Calculated properties

ordered Hf$_{0.5}$Ti$_{0.5}$Se$_{2}$ in C2/m by PBE+D3(BJ) -> atomic volume 22.4 Å³/atom
Ag2In3, (0001) film, about 12 Å thick by WC (remark: doubtful) -> electronic DOS in a window of about ±0.2 eV centered on the Fermi energy 0.508 states/eV per atom
ordered BeZn$_{3}$S$_{3}$Te$_{0.5}$Se$_{0.5}$ in Pm, substitutional Bi impurity at the S site (site 4 of 6), 1 in 12 by GGA-PBE (remark: doubtful: it includes the strain energy of another functional's geometry) -> substitutional energy 3.44 eV
ordered CsYHgSe$_{1.5}$S$_{1.5}$ in Cm by WC -> computed bandgap 1.52 eV
ZrHf$_{2}$S$_{6}$ in P$\bar{3}$1m by DFT-LDA -> computed smallest direct gap 1.385 eV
Ni$_{3}$PtCo$_{3}$Fe in P$\bar{4}$m2, substitutional Mn impurity at the Co site (next to 4 Co, 4 Ni and 4 Pt), 1 in 12 by GGA-PBEsol -> cell length a 3.583 Å, c-axis lattice parameter 6.977 Å, mean dopant-site bond length (CN = 12) 2.559 Å, relative change in volume per atom 0.481 %
ordered Ta$_{0.5}$Nb$_{0.5}$N in Amm2 by GGA-PBE -> computed bandgap 0.00 eV
ordered SnPtSe$_{3.5}$S$_{0.5}$, two-dimensional structure by HSEsol (remark: doubtful) -> ionization potential (IP) 6.13 eV
phenacite-type Ge$_{3}$N$_{4}$, neutral Ge monovacancy, 28-atom cell, N-rich by GGA-PBEsol -> energy of formation 9.08 eV
TiSi$_{2}$, thin film exposing the (100) face, about 7 Å thick, with Ta for the outermost Ti by DFT-LDA -> electronic DOS in a window of about ±0.2 eV centered on the Fermi energy 0.637 states/eV per atom
Cu in Fm$\bar{3}$m, (111) surface plane, 16.5 Å film by GGA-PBE -> computed bandgap 0.00 eV [experimental value: bulk Cu (Fm-3m): band gap = 0 eV (a metal, no gap)]
Si-I, (111) surface plane, 15.8 Å film, hydrogen-capped by GGA-PBEsol -> ionization potential (IP) 4.71 eV
Al2NP in R-3m, neutral P-on-Al antisite, 28-atom cell by TPSS -> electronic DOS in a window of about ±0.4 eV centered on the Fermi energy 0.185 states/eV per atom
Hf2GeSi3N8 in Pm by GGA-PBE -> electron band mass 0.45 m0
InZr$_{2}$C MAX phase, substitutional Sn impurity at the In site, 1 in 8 by SevenNet-0 (machine-learned potential) -> substitutional energy -0.34 eV
Si$_{2}$GeN$_{4}$ in Fd$\bar{3}$m by PET-OMAD-S (machine-learned potential) -> atomic volume 8.8 Å³/atom